Computed values

compound & symmetry & theory & result \\
\hline
Zr$_{2}$B$_{2}$N & P$\bar{6}$m2 & DFT (r2SCAN) & phonon-limited resistivity at 300 K along the best direction in r2SCAN 22.29 μΩ cm; ratio of the highest to the lowest resistivity by direction in r2SCAN 1.30; phonon-limited resistivity at 77 K by Ziman's formula 1.84 μΩ cm; rise of the phonon-limited resistivity with temperature at 300 K in r2SCAN 0.461 % per K; Drude lifetime of the electrons at 300 K in r2SCAN 14.2 fs; plasma energy in r2SCAN 3.62 eV \\
Hg$_{2}$Ag$_{2}$GeO$_{4}$ & I222 & HSEsol & net magnetic moment 0.00 μB/atom \\
K3CuIn4Se8 & P21 & r2SCAN+rVV10, at 0 K, by one route & spontaneous polarisation 3.0 μC/cm² \\
Ag$_{11}$ScLi$_{2}$B$_{4}$ & P$\bar{3}$m1 & DFT (r2SCAN) & bulk modulus 86 GPa \\
Pt2GeP2S & Pm & hybrid DFT (HSE06) & net magnetic moment 0.00 μB/atom \\
Ta2B2N & P-6m2 & DFT (PBEsol) & density 13.61 g/cm³; energy above competing phases 153 meV/atom; states at Fermi level 0.33 per eV per atom \\
LiZr2RhIrCuSn2 & R3m & r2SCAN's bands fitted to HSE06's (with spin-orbit coupling) & band gap of the bands used, in HSE06 with spin-orbit coupling 0.68 eV \\
CrYS$_{3}$ & Pnma & hybrid DFT (HSE06) & computed band gap 1.15 eV \\